DFT results

Within BEEF-vdW on rev-vdW-DF2 geometries, an ordered monolayer of the phosphonic acid C8H19O3P (R-PO(OH)2 → RPO3* + H2, R = octyl) on clean Au(111) (1-molecule cell, 4.58 molecules/nm²) (remark: this kind of calculation missed its lab check; such changes were mostly too negative; without the herringbone reconstruction) is found to have a work function change upon coating of 0.28 eV. Within PBE0-D3(BJ), the gas-phase reaction CF2Cl2 → CFCl2 + F is found to have a bond dissociation energy at 298 K (as an enthalpy) of 460.7 kJ mol⁻¹ and an entropy of reaction, ΔS_rxn (T = 298 K, P = 1 bar) of 156 J/(mol K). (2,4-dimethylpentadienyl)(ethylcyclopentadienyl)ruthenium adsorbed on TiN(111), with a full layer of O in the places of the next N, and H on one O in three (coverage 1.08 per nm², intact) was studied in rev-vdW-DF2 (remark: not checked against measurements; an idealized termination), where its electronic adsorption energy ΔE_ads, exothermic negative equals -1.13 eV. (cyclopentadienyl)tris(dimethylamido)hafnium adsorbed on a full inhibitor layer of hexafluoroacetylacetone (enol) (bound by Hhfac → C5HO2F6* + ½ H2; 2.5 per nm²) on clean Ru(0001) (A = 1.57 nm² per cell) was studied in optB88-vdW//r2SCAN+rVV10 (remark: not checked against measurements), where its E_ads of the molecule (negative = bound) equals -1.05 eV. Within HSE06, the Fe_Ti defect in anatase titanium(IV) oxide in I4_1/amd, #141 (remark: a charge may not be stable; this method missed its lab check) is found to have a highest thermodynamically stable charge state of 2 e and a lowest stable charge state of -2 e. Within r2SCAN ΔSCF on r2SCAN+rVV10 geometries, a Cl atom (bonded to Ta of the surface) of reacted SiMe3Cl (split into C3H9Si (on Ta) and Cl (on Ta)) on adsorbate-free cubic-phase TaN(100) with structural distortion (at a coverage of 0.65/nm²) (remark: its lab check passed, but had no case like this; the thin slab distorts; the surface is metastable, as it has a lower form; the slab is probably too thin, so it may be 0.4 eV off; other products may be lower) is found to have a Cl 2p3/2 binding energy (referenced to the Fermi level, calibrated to one measured line) of 198.47 eV. 180° domain wall on (100) in ferroelectric orthorhombic Pca2_1 Hf0.5Zr0.5O2 with Zr substituted for Hf at the wall (tetragonal pattern preserved, polar layers aligned, layered cation ordering alternating along c, charge state 0, defect at (0, 0, 0) in the nonpolar parent cell, one defect per 51 Å² of wall area) was studied in LDA on r2SCAN+rVV10 geometries (remark: not checked against measurements; the fixed cell favours places midway through a step), where its binding energy of the defect to the domain wall, positive for attraction equals 0.007 eV. Within PBEsol, rutile TiO2 with 2 La for Ti and 1 O vacancy in 8 formula units (lowest arrangement found, (110) film at 0% biaxial strain, space group P1, the ideal rutile cell's axes a ≤ b, single domain at 0 K and fixed strain) (remark: the same calculation in r2SCAN+rVV10 missed its lab check; the rutile cell is partly reconstructed; for one orientation of the dopants; undoped rutile TiO2 comes out much too soft) is found to have a mean static relative permittivity of 27.2, a through-thickness static relative permittivity of 13.9, a static k-value in the a direction of 23.6, an ε_b(0) of 24.3 and a static dielectric constant along c of 33.7. The etch step (*N)2(*NH)TiF + H2O(g) → (*N)2TiF(OH)···*NH2 (H2O adding across the Ti-N back bond (to *NH); Ti in place of the reacting Si atom) on β-Si3N4(0001) surface with 6.0 NH2 groups and 6.0 NH groups per nm² (simulation cell of 1.50 nm²) was studied in r2SCAN+rVV10, where its highest occupied level of the slab relative to the vacuum level before reaction equals -4.51 eV, its lowest unoccupied level of the slab relative to the vacuum level before reaction equals -1.59 eV and its change Δp in the outward component of the cell's electric dipole moment from the starting surface to the activated complex equals -0.09 e Å. Within HISS, chlorine substituting for oxygen in amorphous InGaZnO4 with a low density of 4.75 g/cm³ (O site originally coordinated by Ga (1.83 Å), Zn (2.00 Å) and In (2.06 Å)) (remark: a learned potential made the glass; not checked against measurements; one site in one model; the ion has left its site, so it's more like an interstitial near a neutral vacancy) is found to have a (1+/1-) thermodynamic transition level below the conduction band edge of -0.02 eV. Within r2SCAN+rVV10 with HSE06 band edges, the Er_W defect in 2H-tungsten(IV) selenide (remark: the carriers may be the host's own; such peaks were too low in GaN; this method missed its lab check on levels) is found to have a PL band maximum ħω_max for radiative capture of a CBM electron in charge state 0 of 1.03 eV. the sublimation 1/2 Ta2(NEt2)4Cl6(s) → TaC8Cl3H20N2(g) (2 formula units per primitive cell of the P-1 molecular crystal) was studied in r2SCAN-D4//rev-vdW-DF2 (remark: the same calculation in rev-vdW-DF2 missed its lab check on differences between like compounds), where its ΔE_sub (static, no vibrations) equals 112.7 kJ mol⁻¹ and its molar enthalpy of sublimation at T = 298 K, taken as the electronic sublimation energy minus 2RT equals 107.8 kJ mol⁻¹. Within PBEsol, Nb in Im-3m (in shear on (001) along [100], other stresses relaxed) (remark: the same calculation in r2SCAN missed its lab check; the crystal gives way abruptly) is found to have a theoretical strength in shear τ_th (first local maximum of the Cauchy stress) of 14.3 GPa. Within transition-state theory on ωB97M-V//r2SCAN+rVV10 with a CCSD(T) cluster correction, the etch step (*Si)2(*SiH)Si(OH) + HCl(g) → (*Si)2SiCl(OH) + *SiH2 (HCl breaking the Si-Si dimer bond) on Si(100)-(2×1):H,OH in which every dimer carries one OH and one H and every OH sits on the same side of the row (surface area of 1.18 nm² per cell) (remark: r2SCAN+rVV10 missed its lab check on barriers) is found to have a common logarithm of the reaction frequency per free site in s⁻¹ at 25 °C, gas supplied at 1 Torr of -11.1, a common logarithm of the reaction frequency per free site in s⁻¹ at 250 °C, gas supplied at 1 Torr of -5.3, a common logarithm of the reaction frequency per free site in s⁻¹ at 600 °C, gas supplied at 1 Torr of -2.1, a log10 of the surface reaction rate constant in s⁻¹ at 25 °C, from the adsorbed state of -7.4, a log10 of the surface reaction rate constant in s⁻¹ at 250 °C, from the adsorbed state of 1.2 and a log10 of the surface reaction rate constant in s⁻¹ at 600 °C, from the adsorbed state of 5.9. the reaction TaCp(CO)4(g) + 3/2 [Al(N(CH3)2)3]2(g) → Al3Ta(s) + CpH(g) + 9 CH3NCH2(g) + 4 CO(g) + 4 H2(g) was studied in r2SCAN+rVV10//rev-vdW-DF2 (remark: this method missed its lab check, putting depositions too far uphill), where its electronic reaction energy ΔE_r equals 20.18 eV, its ΔG at 200 °C with each gas at 1 bar equals 6.90 eV, its ΔG at 300 °C with each gas at 1 bar equals 4.52 eV and its ΔG at 400 °C with each gas at 1 bar equals 2.15 eV. Within vdW-DF2, ZnMe2 adsorbed on bare NiAl(110) (coverage 1.08 per nm², intact) (remark: the same calculation in r2SCAN+rVV10 missed its lab check; at best metastable, as a reacted form is lower in r2SCAN+rVV10) is found to have an electronic adsorption energy ΔE_ads, exothermic negative of -0.31 eV. The etch step (*O)Si(OH)3 + H2O(g) → *OH + Si(OH)4(g) (H2O breaking the last Si-O back bond, with a neighbouring group of the surface as the proton's relay; once the site has reacted with 2 H2O) on amorphous SiO2 with 4.1 OH per nm² (at the Si that starts bonded to O at 1.62, O at 1.63, O at 1.63 and O at 1.63 Å, whose 1.63 Å bond breaks, 1.45 nm² cell) was studied in rev-vdW-DF2//r2SCAN+rVV10 (remark: not checked against measurements; one patch of a glass that a learned potential made; one site of one small amorphous model; the surface is metastable, as it has a lower form), where its energy of adsorption before reaction (negative = favourable) equals -0.70 eV, its E_rxn (non-interacting products minus non-interacting reactants) equals 0.71 eV, its reaction energy ΔE_r (free reactants to adsorbed products, desorption excluded) equals -0.17 eV and its E_des of the gaseous product equals 0.88 eV. the gas-phase ion-pair formation e⁻ + CF3CF2CHF2 → n-C3F7⁺ + H⁻ + e⁻ (parent molecule: 1,1,1,2,2,3,3-heptafluoropropane) was studied in r2SCAN-D4//ωB97X-D3(BJ) (remark: not checked against measurements), where its 0 K thermochemical limit for the reaction equals 12.59 eV. Bis(ethylcyclopentadienyl)ruthenium adsorbed on a full inhibitor layer of pyridine (bound by pyridine → C5H4N* + ½ H2; 4.6 per nm²), less one molecule per cell, on clean Mo(110) (10 Pa gas pressure, 1.54 nm² cell) was studied in transition-state theory on rev-vdW-DF2//r2SCAN+rVV10 (remark: not checked against measurements; with estimated vibrations), where its lg θ_eq for molecular adsorption at 250 °C, with no reactions considered equals -7.5. the aqueous equilibrium [VO(O2)2(H2O)]⁻ + H2O2 ⇌ [VO(H2O2)(O2)2]⁻ + H2O (ligand, in any protonation state: peroxide) was studied in ωB97M-V/SMD//B3LYP-D4 with no outer waters (remark: not checked against measurements, and ωB97M-V/SMD's mean absolute error on binding constants is 8.1 log units), where its log10 equilibrium constant (25 °C) equals -3.9 and its standard Gibbs free energy of reaction at 25 °C equals 22.5 kJ mol⁻¹. a free-standing (011) slab of polar orthorhombic (Pca21) ZrO2 with 8 cation layers (polarization along c, NH substituted for O on both surfaces, 3 per surface per 38 Å² cell) was studied in one-shot HSE06 on r2SCAN+rVV10 orbitals and geometries (remark: not checked against measurements; it may have no barrier to the lower form; sensitive to the arrangement of H; only metastable; the k-mesh can miss a band edge), where its EA (bulk band edge, positive polar face) equals 0.18 eV and its E_ea relative to the bulk conduction-band edge (negatively polarised face) equals 1.20 eV. Within ωB97M-V/SMD//B3LYP-D4, the intermediate in the aqueous cleavage of the Si-C bond of Si(OH)3-CH2SiH3 (a cluster model of SiC or SiCO) by OH⁻ with N(CH3)4⁺ (3 further explicit waters, etchant at 1 mol/L, its parts already together, associative path; at this point: adduct) is found to have a Si-C Wiberg bond order (bond to the leaving group) of 0.72, an intrinsic atomic orbital (IAO) charge on the Si center of 1.76 e and an IAO partial charge of the leaving carbon atom of -1.11 e. Within rev-vdW-DF2, an ordered monolayer of the amine C4H11N (R-NH2 → RNH2*, R = butyl) on clean alpha-Al2O3 (0001) (1-molecule cell, 5.11 molecules/nm²) (remark: not checked against measurements) is found to have an energy change per molecule on reaction of the gas with the uncoated surface (negative if energy is released) of -1.73 eV and a reaction energy per unit area relative to the uncoated surface and gas-phase molecules (negative = favorable) of -8.8 eV/nm². Within HSE06, the Ru_Nb defect in ferroelectric lithium metaniobate in R3c, #161 (remark: a further charge may be stable) is found to have a highest thermodynamically stable charge state of 3 e and a lowest stable charge state of -3 e.